Sn_i migration in zinc blende AlAs (q = 0) was studied in HSE06, where its migration barrier (in all three dimensions) equals 0.87 eV.

The (110) face of Ba3ScCO3F7 (Cmcm) (top layer Ba, then 3 F, from the bulk band edges) was studied in r2SCAN, where its electron affinity equals 0.12 eV.

Within HSE06, the (20-1) face of Sc2Si9B36C (Cm) (top layer Si3B3C, then Si, from the bulk band edges) is found to have an electron affinity of 4.02 eV.

Within r²SCAN with HSE06 band edges, Mg_La in LaBa2SbO6 (R-3) is found to have a transition level above valence band (0/-1) of 1.06 eV and a transition level below conduction band (0/-1) of 4.79 eV.

C_N in Sr7GeN6 (Pbcn) (8d site (0.04, 0.4, 0.36)) was studied in r²SCAN with HSE06 band edges, where its unpaired electrons (charge +1) equals 2, its unpaired electrons (charge 0) equals 1 and its unpaired electrons (charge -1) equals 0.00.

Within r2SCAN, the (001) surface of AgAl(SO4)2 (C2/m) (ending in half a plane of Ag over O) is found to have an empty surface states below conduction bottom of 0.99 eV and a tensile surface stress averaged over directions of -0.2 N/m.

Within r2SCAN, the (10-11) face of AgSrP (P63/mmc) (top layer half a layer of Sr, then Ag, from the bulk band edges) is found to have an electron affinity of 1.70 eV.

The (011) face of Fe2GeO5 (P-1) (top layer O, then O and Fe) was studied in r²SCAN+U, where its moment within spheres of topmost atoms (Fe) equals 3.78 μB.

P_Si in ZnCu2SiSe2S2 (C2) was studied in HSE06, where its transition level above valence band (+1/0) equals 1.35 eV, its transition level below conduction band (+1/0) equals 0.71 eV, its transition level above valence band (0/-1) equals 1.53 eV and its transition level below conduction band (0/-1) equals 0.52 eV.

Within r²SCAN+rVV10, the (101) surface of SrSn2Se3 (Immm) (ending in SnSe over SrSe) is found to have a surface energy of 0.42 J/m².

Within r²SCAN with HSE06 band edges, O_F in cubic ScF3 (at the allowed chemical potentials that minimize its formation energy) is found to have a formation energy with Fermi level in mid gap of 1.85 eV.

Within r²SCAN+U, the (10-10) surface of BaFe4O7 (P63/m) (ending in BaFe2O4 over Fe4O6) is found to have a moment within spheres of topmost atoms (Fe) of 3.60 μB.